{"compound": "Si", "system": "substitutional antimony dopant complexed with a substitutional sulfur dopant (Sb_Si–S_Si), charge 0, spin 1/2, about C3v symmetry, nucleus: Si with 4 Si at 2.34 to 2.36 Å, 5.83 Å from the atom with the most spin, mean of 3 alike", "method": "r²SCAN on HSE06 geometries", "remark": "the cell is far too small for this state", "spin density integrated over the atom's Voronoi cell [electrons]": 0.005}